With RPBE//rev-vdW-DF2, we obtain for c-[C(CCH)CHCH(O)CHCH]* + O* → c-[C(CC)CHCH(O)CHCH]* + OH* on Ru(10-11) (remark: not checked against measurements) a reaction energy at infinite separation of the adsorbed species of 0.59 eV. With r2SCAN+rVV10, we obtain for the reaction Mo(NtBu)2(NMe2)2 → Mo(NtBu)2(NMe2)* + NMe2* (Mo(NtBu)2(NMe2)2 = bis(tert-butylimido)bis(dimethylamido)molybdenum) on clean (110) surface of molybdenum (supercell area of 1.54 nm²) (remark: not checked against measurements) a reaction energy from the separated reactants to the adsorbed products, with the surface annealed of -5.79 eV.